Simulation summary

| Formula | Space group | Case | expt. | Theory | Result |
|---|---|---|---|---|---|
| orthorhombic perovskite BaPuO3 | - | - | BaPuO3 (perovskite type): density = 8.385 g/cm³ (X-ray cell volume) | DFT-r2SCAN | theoretical density 8.47 g cm⁻³; E_hull (compound itself excluded from the hull) -25 meV/atom; cohesive energy per atom 6.10 eV per atom |
| CaLa2Ag4Al7 | Immm, No. 71 | - | - | DFT-r2SCAN | theoretical density 5.33 g cm⁻³; cohesive energy per atom 3.69 eV per atom; electronic density of states at the Fermi level N(E_F) 0.344 per eV per atom |
| Ag2InAlTe4 | I-4 | - | - | r²SCAN+rVV10 | theoretical density 5.66 g cm⁻³; E_hull (compound itself excluded from the hull) 0 meV/atom; cohesive energy per atom 3.20 eV per atom |
| ordered ScTe0.25S0.75 | Cmmm, No. 65 | spin-paired calculation | - | DFT-r2SCAN | theoretical density 4.27 g cm⁻³; cohesive energy per atom 5.27 eV per atom; electronic density of states at the Fermi level N(E_F) 0.472 per eV per atom |
| NaCuNi2F7 | C2/c | - | - | r²SCAN+U+rVV10 | theoretical density 4.44 g cm⁻³ |
| Ba2MnO4 | Pnma, No. 62 | - | - | DFT-r2SCAN | theoretical density 5.64 g cm⁻³; E_hull (compound itself excluded from the hull) 78 meV/atom; cohesive energy per atom 5.27 eV per atom |
| SrAl2Se4 | Fddd, No. 70 | - | - | DFT-r2SCAN | theoretical density 4.02 g cm⁻³; E_hull (compound itself excluded from the hull) -81 meV/atom; cohesive energy per atom 4.20 eV per atom |
| ordered CdSnAs1.5P0.5 | C2, No. 5 | - | - | r²SCAN+rVV10 | theoretical density 5.47 g cm⁻³; E_hull (compound itself excluded from the hull) 2 meV/atom; cohesive energy per atom 2.96 eV per atom |
| Hf3PbC2 | P63/mmc | - | - | DFT-r2SCAN | theoretical density 13.20 g cm⁻³; E_hull (compound itself excluded from the hull) -17 meV/atom; cohesive energy per atom 7.06 eV per atom; electronic density of states at the Fermi level N(E_F) 0.25 per eV per atom |
| SrP3 | C2/m, No. 12 | - | - | DFT-r2SCAN | theoretical density 3.34 g cm⁻³; E_hull (compound itself excluded from the hull) -34 meV/atom; cohesive energy per atom 3.77 eV per atom |
| ZnMnSe2 | R3m | - | Zn0.5Mn0.5Se (alloy, wurtzite, P63mc): density = 4.7869 g/cm³ (X-ray density, X-ray diffraction) | DFT-r2SCAN | theoretical density 4.84 g cm⁻³; E_hull (compound itself excluded from the hull) 14 meV/atom; cohesive energy per atom 3.32 eV per atom |
| AgCd2AlTe4 | I-42m, No. 121 | - | - | r²SCAN+rVV10 | theoretical density 5.58 g cm⁻³; E_hull (compound itself excluded from the hull) 1 meV/atom; cohesive energy per atom 2.91 eV per atom |
| Cu3Au-type VPt3 | - | - | - | DFT-r2SCAN | theoretical density 17.83 g cm⁻³; E_hull (compound itself excluded from the hull) -22 meV/atom; cohesive energy per atom 5.95 eV per atom; electronic density of states at the Fermi level N(E_F) 0.95 per eV per atom |
| ZrMnSi | Pnma, No. 62 | - | - | DFT-r2SCAN | theoretical density 5.94 g cm⁻³; E_hull (compound itself excluded from the hull) -78 meV/atom; cohesive energy per atom 5.30 eV per atom; electronic density of states at the Fermi level N(E_F) 0.24 per eV per atom |
| K2PbIn2O6 | C2/m | - | - | DFT-r2SCAN | theoretical density 5.74 g cm⁻³; E_hull (compound itself excluded from the hull) -11 meV/atom; cohesive energy per atom 4.02 eV per atom |
| Li2Ba2Tl | C2/c, No. 15 | - | - | DFT-r2SCAN | theoretical density 4.54 g cm⁻³; E_hull (compound itself excluded from the hull) 2 meV/atom; cohesive energy per atom 2.11 eV per atom; electronic density of states at the Fermi level N(E_F) 0.45 per eV per atom |
| Cd2GeSiP4 | I-4 | - | - | r²SCAN+rVV10 | theoretical density 4.31 g cm⁻³; E_hull (compound itself excluded from the hull) 0 meV/atom; cohesive energy per atom 3.43 eV per atom |
| AgCuHgSiS4 | I-4, No. 82 | - | - | DFT-r2SCAN | theoretical density 5.30 g cm⁻³; E_hull (compound itself excluded from the hull) 7 meV/atom; cohesive energy per atom 3.42 eV per atom |
| NbAuAl2 | P4/mmm, No. 123 | - | - | DFT-r2SCAN | theoretical density 8.87 g cm⁻³; cohesive energy per atom 4.71 eV per atom; electronic density of states at the Fermi level N(E_F) 0.30 per eV per atom |
| ZrMn6Ge6 | P6/mmm | - | - | DFT-r2SCAN | theoretical density 7.74 g cm⁻³; E_hull (compound itself excluded from the hull) 4 meV/atom; cohesive energy per atom 4.00 eV per atom; electronic density of states at the Fermi level N(E_F) 0.27 per eV per atom |
| Co21In2B6 | Fm-3m, No. 225 | - | - | DFT-r2SCAN | theoretical density 8.70 g cm⁻³; E_hull (compound itself excluded from the hull) 60 meV/atom; cohesive energy per atom 4.93 eV per atom; electronic density of states at the Fermi level N(E_F) 0.85 per eV per atom |
| Mn6N | C2/m, No. 12 | - | - | DFT-r2SCAN | theoretical density 6.19 g cm⁻³; E_hull (compound itself excluded from the hull) 6 meV/atom; cohesive energy per atom 3.67 eV per atom; electronic density of states at the Fermi level N(E_F) 0.61 per eV per atom |
| CuInSiS4 | I-4, No. 82 | - | - | DFT-r2SCAN | theoretical density 3.64 g cm⁻³; E_hull (compound itself excluded from the hull) -7 meV/atom; cohesive energy per atom 3.95 eV per atom |
| wurtzite BeSe | P63mc | - | BeSe (F-43m): cohesive energy = 725 kJ/mol, or 3.76 eV per atom (heats of formation); BeSe (sphalerite, F-43m): density = 4.315 g/cm³ | DFT-r2SCAN | theoretical density 4.24 g cm⁻³; cohesive energy per atom 4.09 eV per atom |
| SrGd2O4 | Pnma, No. 62 | - | - | DFT-r2SCAN | theoretical density 7.31 g cm⁻³; E_hull (compound itself excluded from the hull) -1 meV/atom; cohesive energy per atom 6.54 eV per atom |
| angelellite (Fe4O3(AsO4)2) | P-1, No. 2 | - | density = 4.87 g/cm³ (angelellite) | r²SCAN+U | theoretical density 4.77 g cm⁻³; E_hull (compound itself excluded from the hull) -2 meV/atom |
| LaZrTa3O11 | C2, No. 5 | - | - | DFT-r2SCAN | theoretical density 7.36 g cm⁻³; E_hull (compound itself excluded from the hull) 0 meV/atom; cohesive energy per atom 7.44 eV per atom |
| chalcopyrite AgInSe2 | I-42d | - | density = 5.81 g/cm³ (chalcopyrite, X-ray), cohesive energy = 3.122 eV per atom (mass spectrometry) | DFT-r2SCAN | theoretical density 5.63 g cm⁻³; E_hull (compound itself excluded from the hull) -34 meV/atom; cohesive energy per atom 3.12 eV per atom |
| Si2BP | R3m | - | - | DFT-r2SCAN | theoretical density 2.58 g cm⁻³; E_hull (compound itself excluded from the hull) 280 meV/atom; cohesive energy per atom 4.69 eV per atom |
| MgMnO3 ilmenite | - | - | - | r²SCAN+U | theoretical density 4.37 g cm⁻³; E_hull (compound itself excluded from the hull) -5 meV/atom |
| MnNiAl2 | P4/mmm, No. 123 | - | - | DFT-r2SCAN | theoretical density 5.48 g cm⁻³; E_hull (compound itself excluded from the hull) 9 meV/atom; cohesive energy per atom 4.26 eV per atom; electronic density of states at the Fermi level N(E_F) 0.46 per eV per atom |
| GaCrTeO6 | P42nm | - | - | r²SCAN+U | theoretical density 6.12 g cm⁻³; E_hull (compound itself excluded from the hull) 0 meV/atom |